Simulation summary

| crystal | theory | transition-state imaginary wavenumber (magnitude) [1/cm] | d$_{TS}$(C-H), breaking bond [Å] | d$_{TS}$(O-C), breaking bond [Å] | R$_{TS}$(O-H) for bond formation [Å] |
|---|---|---|---|---|---|
| gas-phase reaction HfCp2(OiPr)2 → HfCp2(OH)(OiPr) + propene | PBE0-D3(BJ) | 1806 | 1.460 | 1.797 | 1.188 |